Simulation summary

Q: What does r2SCAN+rVV10 give for trigonal MgIBr (#156)?
A: The theoretical bandgap is 3.9 eV.

Q: What does r2SCAN give for trigonal PbB₂O₃F₂ (#143)?
A: The theoretical bandgap is 5.8 eV.

Q: What does r2SCAN give for cubic IrBaKH₆ (#216)?
A: The theoretical bandgap is 3.4 eV.

Task: estimate the r2SCAN result for hexagonal CoSb (cobalt monoantimonide) (#191).
Answer: theoretical bandgap 0.0 eV

Q: What does r2SCAN+rVV10 give for orthorhombic CuSrN (#63)?
A: The theoretical bandgap is 0.2 eV.

Q: What does TASK give for AgCdVO4 (I-4)?
A: The theoretical bandgap is 2.8 eV.

Q: What does PBEsol give for cubic Tl₃Sr (#225)?
A: The theoretical bandgap is 0.0 eV.

Task: estimate the r2SCAN result for CoNiSi4 (P4/mmm).
Answer: theoretical bandgap 0.0 eV

Q: What does r2SCAN+rVV10 give for tetragonal SnCaTe₂ (#129)?
A: The theoretical bandgap is 0.7 eV.

Task: estimate the r2SCAN+rVV10 result for tetragonal Zn₅Sb₂Br₄ (#82).
Answer: theoretical bandgap 2.3 eV

Q: What does r2SCAN+rVV10 give for monoclinic VSbO₄ (vanadium antimonate) (#15)?
A: The theoretical bandgap is 2.0 eV.

Task: estimate the HSE06 result for tetragonal Ba₃Cu₂CN₄ (#115).
Answer: theoretical bandgap 1.1 eV

Q: What does HSE06 give for orthorhombic Sc₂O₂ICl (#25)?
A: The theoretical bandgap is 3.1 eV.

Q: What does HSE06 give for tetragonal AgBrCl (#139)?
A: The theoretical bandgap is 1.9 eV.

Q: What does r2SCAN give for tetragonal AlGaIn₂P₄ (#82)?
A: The theoretical bandgap is 1.9 eV.
In the lab, Al0.25Ga0.25In0.5P (alloy, F-43m) shows a band gap of 2.25 eV (disordered alloy, at direct-indirect crossover composition).

Q: What does HSE06 give for triclinic Mo₃ZnS₄ (#1)?
A: The theoretical bandgap is 1.6 eV.

Q: What does rev-vdW-DF2 give for orthorhombic TlPbI₃ (thallium lead iodide) (#63)?
A: The theoretical bandgap is 2.0 eV.
Experiment gives TlPbI3 (Cmcm) a band gap of 2.3 eV (indirect).

Task: estimate the r2SCAN+rVV10 result for trigonal Sb₂SiS₃F₄ (#157).
Answer: theoretical bandgap 1.3 eV

Task: estimate the r2SCAN+rVV10 result for Na3TlBr3Cl (Pm-3m).
Answer: theoretical bandgap 2.0 eV

Q: What does r2SCAN give for tetragonal SrTl₄S₃ (#140)?
A: The theoretical bandgap is 0.8 eV.

Q: What does HSE06 give for Sb3S4Cl (C2/m)?
A: The theoretical bandgap is 0.5 eV.

Task: estimate the HSE06 result for Rb2PbGeBr6 (P21).
Answer: theoretical bandgap 2.8 eV

Q: What does r2SCAN+rVV10 give for SrCuScTe3 (Cmcm)?
A: The theoretical bandgap is 0.5 eV.

Task: estimate the PBEsol result for TiAl2Si (I4/mmm).
Answer: theoretical bandgap 0.0 eV